Calculated properties

Crystal	Space group	Theory	Result
B2 MgTl	Pm-3m	r²SCAN	Tl 6s PDOS at EF (states/eV/Tl atom) 0.098; Tl 6p PDOS at EF (states/eV/Tl atom) 0.48
PaPtBe	P63/mmc	r²SCAN	Pa 6d PDOS at EF (states/eV/Pa atom) 0.44; Pa 5f PDOS at EF (states/eV/Pa atom) 1.21; Pt 5d PDOS at EF (states/eV/Pt atom) 0.11
V4Al3	I4/mmm	r²SCAN	V 3d PDOS at EF (states/eV/V atom) 0.75; Al 3p PDOS at EF (states/eV/Al atom) 0.12
BaSrPd2In2	P-3m1	r²SCAN	Ba 5d PDOS at EF (states/eV/Ba atom) 0.59; Sr 4d PDOS at EF (states/eV/Sr atom) 0.44; Pd 4d PDOS at EF (states/eV/Pd atom) 0.18; In 5s PDOS at EF (states/eV/In atom) 0.052; In 5p PDOS at EF (states/eV/In atom) 0.89
La6AgSi2	Immm	r²SCAN	La 5d PDOS at EF (states/eV/La atom) 1.07; La 4f PDOS at EF (states/eV/La atom) 0.091; Ag 4d PDOS at EF (states/eV/Ag atom) 0.10; Si 3p PDOS at EF (states/eV/Si atom) 0.22
SrNi2Ga2	I4/mmm	r²SCAN	Sr 4d PDOS at EF (states/eV/Sr atom) 0.41; Ni 3d PDOS at EF (states/eV/Ni atom) 0.77; Ga 4s PDOS at EF (states/eV/Ga atom) 0.050; Ga 4p PDOS at EF (states/eV/Ga atom) 0.56
NbRh6In5	Cmmm	r²SCAN	Nb 4d PDOS at EF (states/eV/Nb atom) 0.66; Rh 4d PDOS at EF (states/eV/Rh atom) 0.43; In 5s PDOS at EF (states/eV/In atom) 0.024; In 5p PDOS at EF (states/eV/In atom) 0.19
Ba2MgPt4Sb3	P-4m2	r²SCAN	Ba 5d PDOS at EF (states/eV/Ba atom) 0.47; Pt 5d PDOS at EF (states/eV/Pt atom) 0.33; Sb 5s PDOS at EF (states/eV/Sb atom) 0.038; Sb 5p PDOS at EF (states/eV/Sb atom) 0.46
La2CF	R3m	r²SCAN	La 5d PDOS at EF (states/eV/La atom) 0.78; La 4f PDOS at EF (states/eV/La atom) 0.078; C 2p PDOS at EF (states/eV/C atom) 0.045; F 2p PDOS at EF (states/eV/F atom) 0.022
Cu9SbAs2S12	I-42m	r²SCAN	Cu 3d PDOS at EF (states/eV/Cu atom) 0.065; Sb 5s PDOS at EF (states/eV/Sb atom) 0.014; Sb 5p PDOS at EF (states/eV/Sb atom) 0.003; As 4s PDOS at EF (states/eV/As atom) 0.027; As 4p PDOS at EF (states/eV/As atom) 0.005; S 3p PDOS at EF (states/eV/S atom) 0.063
Sr2In3Ge	Cm	r²SCAN	Sr 4d PDOS at EF (states/eV/Sr atom) 0.37; In 5s PDOS at EF (states/eV/In atom) 0.060; In 5p PDOS at EF (states/eV/In atom) 0.26; Ge 4s PDOS at EF (states/eV/Ge atom) 0.072; Ge 4p PDOS at EF (states/eV/Ge atom) 0.28
Ca3MnNb3N8	R-3m	r²SCAN	Ca 3d PDOS at EF (states/eV/Ca atom) 0.13; Mn 3d PDOS at EF (states/eV/Mn atom) 0.16; Nb 4d PDOS at EF (states/eV/Nb atom) 0.42; N 2p PDOS at EF (states/eV/N atom) 0.069
Zr2GaTe	Cmcm	r2SCAN+rVV10	Zr 4d PDOS at EF (states/eV/Zr atom) 0.59; Ga 4s PDOS at EF (states/eV/Ga atom) 0.006; Ga 4p PDOS at EF (states/eV/Ga atom) 0.095; Te 5s PDOS at EF (states/eV/Te atom) 0.008; Te 5p PDOS at EF (states/eV/Te atom) 0.062
La6FeGe2	P-62m	r²SCAN	La 5d PDOS at EF (states/eV/La atom) 0.75; La 4f PDOS at EF (states/eV/La atom) 0.099; Fe 3d PDOS at EF (states/eV/Fe atom) 0.52; Ge 4s PDOS at EF (states/eV/Ge atom) 0.012; Ge 4p PDOS at EF (states/eV/Ge atom) 0.16
Mg2PtSi2	C2/m	r²SCAN	Pt 5d PDOS at EF (states/eV/Pt atom) 0.17; Si 3p PDOS at EF (states/eV/Si atom) 0.36
SrCaMg	I4mm	r²SCAN	Sr 4d PDOS at EF (states/eV/Sr atom) 1.38; Ca 3d PDOS at EF (states/eV/Ca atom) 0.98
Y6AsTe3S2	C2/m	r2SCAN+rVV10	Y 4d PDOS at EF (states/eV/Y atom) 0.53; As 4s PDOS at EF (states/eV/As atom) 0.004; As 4p PDOS at EF (states/eV/As atom) 0.056; Te 5s PDOS at EF (states/eV/Te atom) 0.005; Te 5p PDOS at EF (states/eV/Te atom) 0.068; S 3p PDOS at EF (states/eV/S atom) 0.036
Y2Pd4Ga3	Cmce	r²SCAN	Y 4d PDOS at EF (states/eV/Y atom) 0.75; Pd 4d PDOS at EF (states/eV/Pd atom) 0.24; Ga 4s PDOS at EF (states/eV/Ga atom) 0.055; Ga 4p PDOS at EF (states/eV/Ga atom) 0.44
Li5Hg3	Cmmm	r²SCAN	Hg 5d PDOS at EF (states/eV/Hg atom) 0.010
V3Ru2Rh	P4/mmm	r²SCAN	V 3d PDOS at EF (states/eV/V atom) 1.41; Ru 4d PDOS at EF (states/eV/Ru atom) 0.68; Rh 4d PDOS at EF (states/eV/Rh atom) 0.55
MAB phase manganese aluminum boride	-	r²SCAN	Mn 3d PDOS at EF (states/eV/Mn atom) 0.66; Al 3p PDOS at EF (states/eV/Al atom) 0.13; B 2p PDOS at EF (states/eV/B atom) 0.099
Sc2AgAu4Al	R-3m	r²SCAN	Sc 3d PDOS at EF (states/eV/Sc atom) 0.91; Ag 4d PDOS at EF (states/eV/Ag atom) 0.056; Au 5d PDOS at EF (states/eV/Au atom) 0.081; Al 3p PDOS at EF (states/eV/Al atom) 0.43
Ti3V3Au2	Pmm2	r²SCAN	Ti 3d PDOS at EF (states/eV/Ti atom) 0.76; V 3d PDOS at EF (states/eV/V atom) 0.88; Au 5d PDOS at EF (states/eV/Au atom) 0.10
CuNb4Te2Se6	C2/m	r2SCAN+rVV10	Cu 3d PDOS at EF (states/eV/Cu atom) 0.35; Nb 4d PDOS at EF (states/eV/Nb atom) 0.92; Te 5s PDOS at EF (states/eV/Te atom) 0.010; Te 5p PDOS at EF (states/eV/Te atom) 0.24; Se 4p PDOS at EF (states/eV/Se atom) 0.18